Calculated properties

r²SCAN+rVV10 shifted to the HSE06 gap run on BaYAlTe₄ (space group P2₁/m) finished: refractive index at long wavelengths = 2.71, electronic permittivity = 7.37, refractive index at 589 nm = 3.05, birefringence at long wavelengths = 0.063, birefringence at 589 nm = 0.111, onset of direct absorption at 1 per μm = 2.36 eV
r²SCAN shifted to the HSE06 gap run on MgNbOsGa (space group F-43m) finished: refractive index at long wavelengths = 4.79, electronic permittivity = 23.0, refractive index at 589 nm = 6.15, onset of direct absorption at 1 per μm = 1.70 eV, calculated onset above band gap = 0.77 eV, onset of direct absorption at 10 per μm = 1.77 eV
r²SCAN+rVV10 shifted to the HSE06 gap run on RbCeAuTe₃ (space group Cmcm) finished: refractive index at long wavelengths = 3.02, electronic permittivity = 9.11, refractive index at 589 nm = 2.94, birefringence at long wavelengths = 0.525, birefringence at 589 nm = 0.451, onset of direct absorption at 1 per μm = 1.44 eV
r²SCAN+rVV10 shifted to the HSE06 gap run on La₂IBr₅ (space group Pm) finished: refractive index at long wavelengths = 2.07, electronic permittivity = 4.30, refractive index at 589 nm = 2.14, birefringence at long wavelengths = 0.060, birefringence at 589 nm = 0.068, Abbe number = 23
r²SCAN shifted to the HSE06 gap run on Rb₃AgMo₂O₈ (space group P3̄m1) finished: refractive index at long wavelengths = 1.84, electronic permittivity = 3.38, refractive index at 589 nm = 1.87, birefringence at long wavelengths = 0.023, birefringence at 589 nm = 0.022, Abbe number = 32
r²SCAN+rVV10 shifted to the HSE06 gap run on RbK2As (space group Fm-3m) finished: refractive index at long wavelengths = 2.46, electronic permittivity = 6.04, refractive index at 589 nm = 2.88, onset of direct absorption at 1 per μm = 1.51 eV, calculated onset above band gap = 0.03 eV, onset of direct absorption at 10 per μm = 2.51 eV
r²SCAN shifted to the HSE06 gap run on LiBiGe₂O₆ (space group C2/c) finished: refractive index at long wavelengths = 1.91, electronic permittivity = 3.65, refractive index at 589 nm = 1.96, birefringence at long wavelengths = 0.048, birefringence at 589 nm = 0.048, Abbe number = 26
r²SCAN shifted to the HSE06 gap run on SiO2 (space group R-3) finished: refractive index at long wavelengths = 1.39, electronic permittivity = 1.93, refractive index at 589 nm = 1.40, birefringence at long wavelengths = 0.002, birefringence at 589 nm = 0.002, Abbe number = 87; vs measured: SiO2 (amorphous): refractive index = 1.46 (glass), electronic permittivity = 2.13 (293 K, square of refractive index); SiO2 (phase not stated): size of the birefringence = 0.009
r²SCAN shifted to the HSE06 gap run on TlAc(SeO₃)₂ (space group R3̄) finished: refractive index at long wavelengths = 1.88, electronic permittivity = 3.52, refractive index at 589 nm = 1.92, birefringence at long wavelengths = 0.146, birefringence at 589 nm = 0.158, Abbe number = 31
r²SCAN+U+rVV10 shifted to the HSE06 gap run on K₃CoCl₅ (space group I4/mcm) finished: refractive index at long wavelengths = 1.63, electronic permittivity = 2.67, refractive index at 589 nm = 1.66, birefringence at long wavelengths = 0.011, birefringence at 589 nm = 0.013, Abbe number = 44
r²SCAN+rVV10 shifted to the HSE06 gap run on C₁₁H₈N₂ (space group Cc) finished: refractive index at long wavelengths = 1.94, electronic permittivity = 3.76, refractive index at 589 nm = 2.04, birefringence at long wavelengths = 0.465, birefringence at 589 nm = 0.564, Abbe number = 12
r²SCAN shifted to the HSE06 gap run on CsRb(BF4)2 (space group R-3m) finished: refractive index at long wavelengths = 1.37, electronic permittivity = 1.87, refractive index at 589 nm = 1.37, birefringence at long wavelengths = 0.001, birefringence at 589 nm = 0.001, Abbe number = 130
r²SCAN+rVV10 shifted to the HSE06 gap run on C₉H₁₁Cu₂N₁₅ (space group P1̄) finished: refractive index at long wavelengths = 1.82, electronic permittivity = 3.30, refractive index at 589 nm = 1.87, birefringence at long wavelengths = 0.320, birefringence at 589 nm = 0.361, Abbe number = 17
r²SCAN+rVV10 shifted to the HSE06 gap run on Ba₂Ag₂USe₅ (space group C2/m) finished: refractive index at long wavelengths = 2.48, electronic permittivity = 6.17, refractive index at 589 nm = 2.70, birefringence at long wavelengths = 0.069, birefringence at 589 nm = 0.120, onset of direct absorption at 1 per μm = 2.23 eV
r²SCAN shifted to the HSE06 gap + spin-orbit coupling run on BiInSn₂S₅ (space group Cmc2₁) finished: refractive index at long wavelengths = 3.39, electronic permittivity = 11.5, refractive index at 589 nm = 4.22, birefringence at long wavelengths = 0.310, birefringence at 589 nm = 0.563, onset of direct absorption at 1 per μm = 1.36 eV
r²SCAN+rVV10 shifted to the HSE06 gap run on bismuth pentafluoride (space group C2/c) finished: refractive index at long wavelengths = 1.61, electronic permittivity = 2.60, refractive index at 589 nm = 1.64, birefringence at long wavelengths = 0.106, birefringence at 589 nm = 0.118, Abbe number = 31